Computed values

zincblende Si0.5Ge0.5 in F-43m, Zn_i center, an ordered alloy, charge +1, spin 1/2, about Td symmetry, nucleus: Si with 4 Ge at 2.41 to 2.47 Å and 1 Zn at 2.50 Å, 2.5 Å from the atom with the most spin, mean of 4 alike | DD-PBE0 on HSE06 geometries | net spin within the atom's Voronoi cell 0.024 electrons
amorphous indium gallium zinc oxide with an atomic ratio of In:Ga:Zn = 1:4:1, Ga atom (bonded to 4 O; 3.43 Å from the defect) at interstitial H (charge -1; as a hydroxyl; nearest metals Ga at 2.3 Å, Zn at 2.6 Å, Ga at 2.6 Å, In at 2.8 Å and Zn at 2.9 Å) | r²SCAN (remark: such values missed their lab check; a learned potential made the glass; metals trap two of the electrons, and in HSE06 such forms are almost never as stable as charge +1; includes a lasting rearrangement of the glass) | ⁷¹Ga quadrupolar coupling constant C_Q -13.0 MHz | EFG asymmetry parameter η 0.80
gaseous SnCl2(NMe3), name: dichloro(trimethylamine)tin | G0W0@ωB97X-D3(BJ)//ωB97X-D3(BJ) | IE of occupied level 1, numbered from the top with degenerate levels merged 8.9 eV
amorphous InGaZnO4 (cooled at 3 K/ps), O atom (neighbours Ga at 1.82 Å (which has 4 O), Zn at 2.03 Å (4 O), In at 2.10 Å (6 O)), defect-free, quenched sample 5, 1 eV broadening, energy scale calibrated to ZnO's measured peak | r²SCAN with half a core hole (remark: not checked against measurements; a learned potential made the glass) | peak absorption cross section at the oxygen K edge (1st peak out of 2) 1.07 Mb | cross section at the 2nd of 2 maxima in the O K-edge NEXAFS 1.09 Mb
Si on Ga's site near the interface of amorphous Al2O3 on β-Ga2O3(-201), β-Ga2O3, 2.3 Å from interface 1 | r²SCAN (remark: one site in one model; shallow levels aren't counted) | stable charge across the gap of β-Ga2O3 1 e
baddeleyite-type HfO2, P_O center, threefold-coordinated O site, -1 charge state, off-center P, free-carrier scattering neglected, directionally averaged | HSE06 (partly with r²SCAN force constants) + T-matrix and Boltzmann transport (remark: the same calculation in r2SCAN missed its lab check on dopants that give free carriers; the defect's scattering is probably a little low; the host's anharmonic force constants fit less well than usual) | lattice contribution to the thermal conductivity at room temperature with 1 × 10¹⁷ defects per cm³ 13.1 W/m·K | 300 K lattice thermal conductivity at a defect density of 1E18 cm-3 13.0 W/m·K | phonon thermal conductivity at room temperature and a defect density of 1 × 10¹⁹ cm⁻³ 12.6 W/m·K | k_ph (300 K, defect conc. 1e20 cm⁻³) 10.0 W/m·K | lattice thermal conductivity κ_L (300 K, 1e21 defects/cm³) 5.13 W/m·K
wurtzite ZnO in P63mc, Se on O's site, net spin 1 μB at charge +1 and 0 μB at charge 0 | DD-r²SCAN + one-dimensional multiphonon theory with HSE06 coupling (remark: the carrier changes its orbital on the way; from an extrapolated curve; such values missed their lab check badly, and real capture can be far faster) | hole capture cross-section σ_p at room temperature via direct multiphonon emission, defect charge q = 0 before capture 5.2e-15 cm²
Ru(10-10) whose terrace holds 1.1 Cl atoms per nm², etch step *RuCl + *Cl → RuCl2(g) (the Ru is an adatom, and takes Cl from the terrace), 0.92 nm² surface cell | r²SCAN+rVV10 (remark: not checked against measurements; r2SCAN+rVV10's magnetism here may be an artefact; the open-shell product is less sure; the saddle may be that of another motion) | maximum energy climb along the path through desorption, from any state to a later one 6.02 eV
luzonite Ga3AlAs4 in P-43m, B on Al's site, an ordered alloy, with the pure elements as reservoirs | r²SCAN with HSE06 band edges (remark: not checked against measurements) | formation energy with the Fermi level at midgap 2.01 eV | most stable charge state with the Fermi level at midgap 0.00 e
anatase TiO2(101) fluorinated to 5.2 terminal and 5.2 bridging F per nm², surface Ti atom (bonded to 2 F and 3 O, and to 2 O of the adsorbate; 1.0 Å below the adsorbate-free surface's top heavy atom) beside intact adsorbed acetylacetone (enol), coverage = 0.86/nm2 | PBEsol ΔSCF on r²SCAN+rVV10 geometries (remark: its lab check passed, but had no case like this; a bond of the surface opens; less sure, as electrons probably drifted into a level that the hole pulls down; less sure for a transition metal in a compound) | E_B(Ti 2p3/2) − E_B(substrate Ti 2p3/2) 0.76 eV
GaN, W_i center, charge +1, spin 1/2, about Cs symmetry, nucleus: W with 3 N at 1.81 to 2.16 Å and 4 Ga at 2.34 to 2.71 Å, part of the defect and with the most spin | DD-PBE0 on HSE06 geometries (remark: transition-metal guests' couplings missed their lab check; much of the isotropic part may be the PAW potential's error; the PAW potential made test molecules' isotropic parts too large; the orbital term is left out, and may be large; the isotropic part lacks core polarization) | isotropic component of the ¹⁸³W hyperfine interaction -36.7 MHz
monoclinic ZrO2 in P2_1/c, Al_Zr–Y_Zr, charge -1, spin 1/2, about C1 symmetry, nucleus: Y with 7 O at 2.16 to 2.57 Å, part of the defect, 2.57 Å from the atom with the most spin | HSE (remark: this charge is never the stable one; the isotropic part lacks core polarization) | ⁸⁹Y HFC principal value (smallest in magnitude) -6.09 MHz | yttrium-89 principal hyperfine coupling of intermediate magnitude -6.12 MHz | ⁸⁹Y hyperfine A-tensor eigenvalue of largest magnitude -11.6 MHz
single Zr atom on freestanding pristine monolayer 1T-HfSe2, adsorption site, 48-atom periodic sheet | HSE06+rVV10 on r²SCAN+rVV10 geometries | top filled electronic level, measured from the vacuum level on the side where the atom sits -5.06 eV | lowest unoccupied molecular orbital (LUMO) energy with respect to the vacuum on the atom's side of the sheet -4.36 eV
CuAu-ordered Ga0.5Al0.5As, Ir_Ga center, atomically ordered alloy | HSE | minimum Ir–As interatomic distance in charge state -1 2.42 Å | Δr(Ir) from the lattice site, q = -1 0.01 Å
polar orthorhombic (Pca21) HfO2 with Sr on 6.25% of the cation sites and W on 6.25% of the cation sites, stress-free, one quasi-random Hf28Sr2W2O64 cell, uniform polarization reversal with oxygen crossing the cation planes, through Pbcm | GGA-PBEsol (remark: the same calculation in r2SCAN+rVV10 missed its lab check; real films switch at far lower fields) | intrinsic coercive field from the maximum slope of the switching path, forward 18.4 MV/cm | intrinsic E_c from the steepest slope of the path (backward) 17.9 MV/cm
polar Pca2₁ phase of HfO2 with 12.5 cat.% La and compensating vacancies on 3.12% of O sites, (001) film, equibiaxial strain +2%, one SQS realization, cell contents Hf28La4O62 | r²SCAN+rVV10 (remark: the polar phase is strongly distorted) | V/N_cation 35.46 Å³ | average polar anion displacement relative to the fluorite structure 0.197 Å | mean in-plane stress (tensile positive) 6.6 GPa
2H-WSe2, P_Se center, total magnetic moment 1 μB for q = 0 and 0 μB for q = -1 | r²SCAN (remark: depends on the cell's size; this method missed its lab check) | (0/-1) acceptor level above the valence band 0.07 eV | (0/-1) acceptor level below the conduction band 1.01 eV
zinc blende AlN with Be on 25% of the cation sites and Hf on 25% of the cation sites, stress-free, one quasi-random Al24Be12Hf12N48 cell | r²SCAN+rVV10 | effective coordination number of N 3.8 | average bond distance of N to its bonded neighbors 1.908 Å
4H-SiC, Al_Si–Mg_Si, 4H polytype, charge 0, spin 3/2, on the hexagonal site of Si and the quasi-cubic site of Si, about Cs symmetry, nucleus: Al with 4 C at 1.96 to 1.99 Å, part of the defect, 1.96 Å from the atom with the most spin | HSE (remark: the isotropic part lacks core polarization) | aluminum-27 A-tensor principal value closest to zero -6.74 MHz | intermediate-magnitude principal value of the ²⁷Al hyperfine tensor -10.0 MHz | ²⁷Al principal hyperfine constant A_ii (largest in magnitude) -10.1 MHz
amorphous indium gallium zinc oxide with an atomic ratio of In:Ga:Zn = 1:1:2, O atom (bonded to 1 In, 1 Ga and 1 Zn; 2.75 Å from the defect) at interstitial H (charge +1; as a hydroxyl; nearest metals Zn at 2.3 Å, Zn at 2.4 Å, Ga at 2.8 Å, Zn at 3.1 Å and Ga at 3.2 Å) | r²SCAN (remark: such values missed their lab check; a learned potential made the glass) | ¹⁷O quadrupole coupling C_Q (eQV_zz/h) 5.67 MHz | EFG asymmetry parameter η 0.57
rutile GeO2 in P42/mnm, Ag on Ge's site, net spin 0 μB at charge +1 and 1 μB at charge 0, in a metastable form at charge +1 | DD-r²SCAN (remark: from an extrapolated curve; such barriers missed their lab check, and real ones can be far lower) | electron capture barrier E_b (classical, CCD, initial charge state q = +1) 1.86 eV
Al3Nb in I4/mmm, D0_22, uniaxial-stress compression along [001], lateral stresses relaxed to zero | RPBE | compressive load per unit instantaneous area at 0.8% axial shortening 2.02 GPa | compressive load per unit instantaneous area at 2% axial shortening 5.16 GPa | compressive load per unit instantaneous area at 4% axial shortening 10.6 GPa | compressive load per unit instantaneous area at 6% axial shortening 16.3 GPa | compressive load per unit instantaneous area at 8% axial shortening 21.9 GPa | compressive load per unit instantaneous area at 10% axial shortening 27.2 GPa
HfZrO4 in Pc, Y on Zr's site, polar orthorhombic phase, Hf and Zr in alternate (001) planes, charge +1, spin 1, about C1 symmetry, nucleus: Hf with 7 O at 2.05 to 2.22 Å, 3.69 Å from the atom with the most spin | PBEsol on HSE06 geometries (remark: a lower, rearranged state exists; the isotropic part lacks core polarization) | A_iso(¹⁷⁷Hf) -8.68 MHz | dipolar ¹⁷⁷Hf hyperfine coupling constant T (A∥ = a_iso + 2T) 0.22 MHz
RhSi in Pnma, Os_Si center | r²SCAN | q_Bader(Os) -0.39 e | Os magnetic moment 0 Bohr magnetons | relaxation volume 5.0 Å³ | minimum Os-Si distance 2.44 Å | minimum Os-Rh distance 2.50 Å
gaseous hexafluorobutadiene (C4F6), C atom (bonded to 2 F and C; one of 2 alike), isolated-molecule calculation | all-electron r²SCAN ΔSCF on r²SCAN+rVV10 geometries | C 1s binding energy shift relative to C bonded to 4 H in gas-phase CH4 5.10 eV
bare Ta(110), Cl atom (bonded to 4 Ta of the surface; one of 2 alike) of the adsorbed product of the step TiCl3* → TiCl2* + Cl* (earlier: TiCl4 dissociates at its bond to Cl), coverage 0.81 per nm² | r²SCAN+rVV10 (remark: may be in another magnetic state; the product may have lower forms) | minimum Cl–Ta bond distance to the substrate 2.53 Å | longest adsorbate–surface Cl–Ta bond 3.09 Å | height along the surface normal, measured from the adsorbate-free slab's topmost heavy atom 1.9 Å
Si on Ga's site near the interface of amorphous Al2O3 on amorphous InGaZnO4, 0.3 Å into the amorphous InGaZnO4 from interface 2, at a site bonded to 5 O | TASK (remark: one site in one model; involves a charge at which the stack's own anions bond to each other; not converged with the cell's size; an unsure charge correction; the same calculation in HSE06 missed its lab check) | U_eff = E(q+1) + E(q−1) − 2E(q) at q = +2 -0.19 eV
3R-MoS2, Sc_Mo center | G0W0 from r²SCAN + r²SCAN+rVV10 relaxation energies (remark: less sure for a partly filled d or f shell; a charge may not be stable; an unsure finite-size correction; not converged with the cell's size; not checked against measurements) | (-2/-3) triple acceptor level above the valence band 1.40 eV
gas-phase proton-transfer reaction Ta(CH3)3Cl2 + CH3CH2OH → Ta(CH3CH2O)(CH3)3Cl + HCl | transition-state theory with Eckart tunneling on PW6B95-D3(BJ)//ωB97X-D3(BJ) (remark: the same calculation in ωB97M-V missed its lab check on rates) | log10 k at 100 °C (high-pressure limit, k in cm³ molecule⁻¹ s⁻¹) -18.0 | log10 k at 200 °C (high-pressure limit, k in cm³ molecule⁻¹ s⁻¹) -17.3 | log10 k at 300 °C (high-pressure limit, k in cm³ molecule⁻¹ s⁻¹) -16.9 | log10 k at 400 °C (high-pressure limit, k in cm³ molecule⁻¹ s⁻¹) -16.5
(Si, Ce) co-doped monoclinic HfO2 (P21/c) with 3.12% Si and 3.12% Ce on the cation sites, relaxed lattice parameters and positions (zero stress), one Hf30SiCeO64 SQS, no configurational averaging | HSE (remark: not checked against measurements) | shortest pseudocubic lattice parameter 5.129 Å | pseudocubic lattice parameter b_pc, with a_pc ≤ b_pc ≤ c_pc 5.151 Å | maximum pseudocubic lattice parameter 5.338 Å
amorphous indium gallium zinc oxide with an atomic ratio of In:Ga:Zn = 4:2:3, In atom (neighbours O at 2.07, 2.16, 2.19, 2.25 and 2.32 Å; nearest metal Ga at 2.97 Å; 2.25 Å from the defect) at an O vacancy holding one H (charge 0; as H on metal; the missing O was bonded to 2 In and 2 Zn; nearest metals In at 1.9 Å, Zn at 2.2 Å, In at 2.3 Å, Zn at 2.3 Å and In at 3.3 Å) | r²SCAN (remark: a learned potential made the glass; this form is never the stable one in HSE06) | s-orbital spin population in the atom's PAW sphere 0.034 electrons | atomic p spin population (PAW sphere) 0.032 electrons | local d spin magnetization in the PAW sphere 0.007 electrons
bare β-Si3N4 (0001) surface, C atom (in C10H29N5Ta; bonded to 3 H and N; C-N 1.46 Å; one of 7 alike) of reacted Ta(NMe2)5 (split into C8H23N4Ta (on N and Si), H (on N) and C2H6N (on Si)), coverage = 0.67/nm2 | PBEsol ΔSCF on r²SCAN+rVV10 geometries (remark: its lab check passed, but had no case like this; the surface is metastable, as it has a lower form; other products may be lower) | BE(C 1s) relative to E_vac of the surface prior to adsorption (single-line experimental calibration) 291.50 eV